SnSe2, neutral Sn-on-Se antisite in a sheet, under +1.5% of biaxial strain in its plane, 36-atom cell by HSE (remark: doubtful) -> electron affinity 4.89 eV
GeSb2SeTe3 [R3m], sheet, 1 layer by rev-vdW-DF2 (remark: doubtful: the k-points may have missed a band edge, or a crossing of bands) -> electron affinity 4.14 eV
InAlO₃(112̄0) [R3c, no. 161], 10.3 Å film by GGA-PBEsol -> electron affinity 4.80 eV
BN, (110) film, about 8 Å thick by HSE06@PBE -> electron affinity 3.60 eV
2H-WTe₂, nanosheet, 4 layers by LDA -> electron affinity 4.00 eV
In₃P₂As(112̄0) [P3m1, no. 156], 8.5 Å film by LDA -> electron affinity 4.29 eV
Pb2SSe [R-3m], (11-20) surface, 8.5 Å film by GGA-PBEsol -> electron affinity 3.53 eV
MoSeTe [R3m, no. 160], nanosheet, 1 layer by LDA (remark: doubtful) -> electron affinity 4.39 eV
Sb4Se3Te3 [C2/m], (010) surface, 8.3 Å film by WC -> electron affinity 3.88 eV
Sn₂Pt₂Se₃S₅, nanosheet by revPBE (remark: doubtful) -> electron affinity 4.62 eV
ordered Sn₀.₂₅Si₀.₇₅(1 0 0) [C2/m, no. 12], 9.9 Å film, hydrogen-capped by r²SCAN -> electron affinity 3.63 eV
ordered W₀.₅Mo₀.₅O₃ [Pm, no. 6], nanosheet, 2 layers by SCAN (remark: doubtful) -> electron affinity 7.14 eV
MgCdSTe(112̄0) [R3m, no. 160], 6.5 Å film by r²SCAN -> electron affinity 3.57 eV
Ga₂AlAs₃, slab model of the (112̄0) surface, about 8 Å thick ({110} on the underlying cubic axes), with Sb for the outermost As by r²SCAN -> electron affinity 4.01 eV
Hf2N2ClBr [R3m], sheet, 2 layers by r2SCAN+rVV10 (remark: doubtful) -> electron affinity 4.16 eV
MgLiBi(1 1 0) [F4̄3m, no. 216], 6.9 Å film by r²SCAN -> electron affinity 3.20 eV